Simulation summary

Formula  Symmetry  Method  Density of states N(E) averaged over approximately EF ± 0.2 eV [states/eV per atom]  Direction-averaged ωp [eV]  Intraband plasma energy for polarisation parallel to the basal plane [eV]  c-axis unscreened plasma energy [eV]  Orientation-averaged ρλ product [10⁻¹⁶ Ω m²]  in-plane ρ0 × λ (⊥ c) [10⁻¹⁶ Ω m²]
C2HfMo2N  P3m1, trigonal  r²SCAN  0.306  3.457  4.205  0.700  17.75  12.02